r2SCAN + spin-orbit coupling predicts that electrons in tetragonal Ga₂ZnGeN₄ in I-42m has a Seebeck coefficient α for a doping density of 1e+18/cm³ at 300 K of -277 μV K⁻¹, a Seebeck coefficient α for a doping density of 1e+19/cm³ at 300 K of -109 μV K⁻¹ and a Seebeck coefficient α for a doping density of 1e+20/cm³ at 300 K of -29 μV K⁻¹.
r2SCAN + spin-orbit coupling predicts that holes in orthorhombic CaSr₂O₃ in Fddd has a Seebeck coefficient α for a doping density of 1e+18/cm³ at 300 K of 684 μV K⁻¹, a Seebeck coefficient α for a doping density of 1e+19/cm³ at 300 K of 487 μV K⁻¹, a Seebeck coefficient α for a doping density of 1e+20/cm³ at 300 K of 299 μV K⁻¹ and a Seebeck coefficient α for a doping density of 1e+21/cm³ at 300 K of 151 μV K⁻¹.
r2SCAN + spin-orbit coupling gives electrons in BiMg2InO6 in R3 a Seebeck coefficient α for a doping density of 1e+18/cm³ at 300 K of -360 μV K⁻¹, a Seebeck coefficient α for a doping density of 1e+19/cm³ at 300 K of -175 μV K⁻¹ and a Seebeck coefficient α for a doping density of 1e+20/cm³ at 300 K of -52 μV K⁻¹.
r2SCAN + spin-orbit coupling predicts that electrons in triclinic C₅H₁₂CuIN₂S in P-1 has a Seebeck coefficient α for a doping density of 1e+18/cm³ at 300 K of -643 μV K⁻¹, a Seebeck coefficient α for a doping density of 1e+19/cm³ at 300 K of -445 μV K⁻¹, a Seebeck coefficient α for a doping density of 1e+20/cm³ at 300 K of -252 μV K⁻¹ and a Seebeck coefficient α for a doping density of 1e+21/cm³ at 300 K of -76 μV K⁻¹.